Simulation summary

formula; space group; method; result
hexagonal Ge2Ru3; P-6m2; DFT-r2SCAN; "cell parameter a 4.138 Å; c-axis lattice parameter 5.226 Å; calculated density 9.609 g/cm3; average nearest-neighbor distance 2.461 Å"
Fe2Pt3Pd3; P4mm; DFT-PBEsol; "cell parameter a 3.840 Å; c-axis lattice parameter 7.679 Å; calculated density 14.90 g/cm3; average nearest-neighbor distance 2.708 Å; shortest Pd nearest-neighbour distance 2.704 Å; d_max from Pd to its first coordination shell 2.720 Å"